amorphous indium gallium zinc oxide with an atomic ratio of In:Ga:Zn = 1:1:2, O atom (bonded to 1 In, 1 Ga and 2 Zn; to 1 In, 1 Ga and 1 Zn without the defect; 2.67 Å from the defect) at interstitial H (charge +1; as a hydroxyl; nearest metals Zn at 2.2 Å, Zn at 2.4 Å, Zn at 2.5 Å, Ga at 2.5 Å and In at 2.7 Å); DFT-r2SCAN (remark: such values missed their lab check; a learned potential made the glass); quadrupole coupling C_Q of ¹⁷O 3.35 MHz; field-gradient asymmetry η 0.79
Bi_6 on H-terminated Si(100)-(2×1), one H per dimer atom, most stable configuration found, no reaction with the surface; rev-vdW-DF2 (remark: the same calculation in r2SCAN+rVV10 missed its lab check); binding energy per atom against free atoms (positive if bound) 2.36 eV; energy to split into adsorbed clusters of 4 and 2 atoms 1.46 eV
an isolated pair of neutral H and Zn atoms, lowest electronic state found, classical scattering by the repulsive part of the potential, by centre-of-mass energy; scalar-relativistic ωB97M-V (remark: not checked against measurements); momentum-transfer cross section (at 100 eV) 0.763 Å²; momentum-transfer cross section (at 300 eV) 0.349 Å²; momentum-transfer cross section (at 1000 eV) 0.127 Å²; momentum-transfer cross section (at 3000 eV) 0.0391 Å²
gas-phase dissociative electron attachment e⁻ + VO(OiPr)2 → V(OiPr)2 + O⁻; r²SCAN-D4//ωB97X-D3(BJ) (remark: not checked against measurements); thermochemical threshold energy at 0 K 4.99 eV
H/4H-SiC(0001) at a coverage of one H on every surface Si site, etch step (*C)3SiH + H2O(g) → (*C)3Si(OH) + H2(g) (H2O replacing H), cell area 0.98 nm²; rev-vdW-DF2//r²SCAN+rVV10 (remark: r2SCAN+rVV10 missed its lab check on barriers; on the hexagonally stacked one of this polytype's two terraces); activation barrier (from the adsorbed state) 1.60 eV; transition-state energy (relative to the separated reactants) 1.50 eV; reverse barrier (from the adsorbed products) 2.43 eV
tetragonal Li2CuSn2 (space group I4_1/amd, #141), r2SCAN-optimized geometry; LAK; ballistic conductance per area (across the (001) plane) 0.392 ×10¹⁵ S/m²; ballistic conductance per area (across the (100) plane) 0.460 ×10¹⁵ S/m²; ballistic conductance per area (across the (110) plane) 0.463 ×10¹⁵ S/m²; ballistic conductance per area (across the (101) plane) 0.461 ×10¹⁵ S/m²; ballistic conductance per area (across the (111) plane) 0.463 ×10¹⁵ S/m²
amorphous InGaZnO4 with a low mass density of 5.53 g cm⁻³, Zn atom (bonded to 3 O and 1 H; to 4 O without the defect; 1.77 Å from the defect) at an O vacancy holding two H (charge +2; as one H on metal and a hydroxyl; the missing O was bonded to 2 In, 1 Ga and 1 Zn; nearest metals Ga at 1.7 Å, Zn at 2.0 Å, In at 2.6 Å, In at 2.9 Å and Ga at 3.1 Å); DFT-r2SCAN (remark: such values missed their lab check; a learned potential made the glass); quadrupole coupling C_Q of ⁶⁷Zn -24.6 MHz; field-gradient asymmetry η 0.66
adsorbed iridium cluster of 4 atoms on clean α-MoO3(010), not reacted with the substrate; r²SCAN+rVV10 (remark: this method missed its lab check; an atom lies within the surface; rests on an intact structure that is metastable against reacting with the surface); energy of the heaped or upright form less the flat-lying form 0.01 eV
clean TiN(100), reaction MoOCl4 → MoOCl3* + Cl* at a full inhibitor layer of aniline (bound by aniline → C6H6N* + ½ H2; 4.5 per nm²), 1.78 nm² supercell, gas pressure 10 Pa; transition-state theory on r²SCAN+rVV10 (remark: not checked against measurements; an unconfirmed saddle; its electronic state is in doubt; other bonds change too; the adsorbed precursor is ionized, so this holds only at about one per cell; the product can fall back, so it assumes a further step that takes 1 s; the top may be a constrained point on the way into the layer; with estimated vibrations); log10 of the net rate per site in s⁻¹, ignoring competing reactions (250 °C) -5.2; log10 of the net rate per site in s⁻¹, ignoring competing reactions (400 °C) -7.0; log10 of the net rate per site in s⁻¹, ignoring competing reactions (550 °C) -8.3
B1 MgO, nitrogen dopant on an oxygen site (N(O)), charge +2, spin 1/2, about C2v symmetry, nucleus: N with 1 O at 1.46 Å and 4 Mg at 1.98 to 2.33 Å, part of the defect and with the most spin; DFT-HSE06 (remark: this charge is never the stable one); net p spin on the atom (in its PAW sphere) 0.494 electrons
180° domain wall on the (21-30) plane in wurtzite BeO, IDB* model, kink interval 2½ cells, step mechanism: kink motion, biaxial strain (in the plane perpendicular to the polarization axis): +2%; r²SCAN+rVV10 (remark: this method missed its lab check); expansion across the wall 3 pm
AlN(10-10), with one NH2 on each top Al and one H on each top N, band of the bend of NH bonded to three Al (the higher in wavenumber of 2 such; one mode per cell) at the reacting site before the step N-H* + Hf(NEtMe)4 → N-Hf(NEtMe)3* + HNEtMe, 0.9 nm² cell; r²SCAN+rVV10; harmonic wavenumber 995 cm-1; harmonic wavenumber with D in place of H 761 cm-1